[r²SCAN] Sc7CrB16 in P6/mmm: computed band gap = 0.00 eV
[HSE06] ScTe3 in P21/m: computed band gap = 0.00 eV
[HSE06] Al2 N2 O3 Si1 Sr1 in P212121, orthorhombic: computed band gap = 5.29 eV
[HSE06] PdCuGe24Si32P6 in P1: computed band gap = 0.30 eV
[HSE06] Cd1 Mg1 Se1 Te1 in R3m, rhombohedral: computed band gap = 1.83 eV
[HSE06] Cu1 Mg1 O4 V1 in Cmcm, orthorhombic: computed band gap = 2.67 eV
[DD-r2SCANH with spin-orbit coupling] Be1 Cu2 Si1 Te4 in I-4, tetragonal: computed band gap = 1.14 eV
[HSE06] Mg1 O1: computed band gap = 6.54 eV [lab value: band gap = 7.8 eV (direct)]
[r²SCAN] Ir3 Si4 Y2 in Cmce, orthorhombic: computed band gap = 0.00 eV
[HSE06] 1T-HfSe2 in P-3m1: computed band gap = 1.16 eV [lab value: band gap = 1.13 eV]
[HSE06] Ba24 Mo7 O48 Ti1 in P1, triclinic: computed band gap = 2.67 eV
[HSE06] Ba3Al2P4 in Pnma: computed band gap = 2.00 eV